Calculated properties

PET-MAD, on structures that it relaxed and DFT didn't predicts that the (001) surface of Pt₁₉Ag₆Au₅B₄ [Pm] (remark: on the PtAg4Au side of (001), C next to Pt, O to Ag and Pt) has a MLIP activation barrier Ea for CO₂ dissociation from the gas phase at MLIP-optimized geometries of 1.48 eV, a dissociation barrier of adsorbed CO₂ (MLIP, on MLIP-relaxed structures) of 1.74 eV, an ETS for CO₂ dissociation (relaxed and evaluated with an ML potential) of 1.48 eV and a MLIP energy of adjacent coadsorbed CO₂ fragments (MLIP-relaxed structures) of 1.27 eV.